We ran r²SCAN+U on MnSO₄ (manganese(II) sulfate) (#82) and found that its calculated lowest direct bandgap is 5.04 eV.

We ran DFT-r2SCAN on Li₂ZnS₂ (#160) (no spin) and found that its calculated lowest direct bandgap is 3.02 eV.

We ran DFT-HSE06 on HfOSe (#166) and found that its calculated lowest direct bandgap is 2.82 eV.

We ran HSEsol on Cs₂P₃ (#69) and found that its calculated lowest direct bandgap is 1.38 eV and its density is 3.43 g/cm3.

When CsLi₂(OH)₃ (#11) is calculated with DFT-HSE06, the calculated lowest direct bandgap is 6.15 eV.

We ran DFT-r2SCAN on MoB2O6 (P1) and found that its calculated lowest direct bandgap is 2.95 eV.

When CoS₃ (#58) is calculated with DFT-HSE06, the calculated lowest direct bandgap is 1.30 eV.

We ran r²SCAN+U on Ni₂Fe₃F₁₀ (#12) and found that its calculated lowest direct bandgap is 2.94 eV.

We ran r²SCANh on rhombohedral barium bismuthate and found that its calculated lowest direct bandgap is 2.00 eV, its density is 7.97 g/cm3 and its energy relative to competing phases is -29 meV per atom. When BaBiO3 (orthorhombic) is measured, the density is 7.88 g/cm³.

When CsMnScSe₃ (#63) is calculated with r²SCAN+rVV10, the calculated lowest direct bandgap is 1.74 eV.

We ran DFT-HSE06 on ordered SrSn₀.₅Ge₀.₅O₃ (#148) and found that its calculated lowest direct bandgap is 3.07 eV.

We ran r²SCAN+rVV10 on BaAg2SiSe4 (I222) and found that its calculated lowest direct bandgap is 0.95 eV.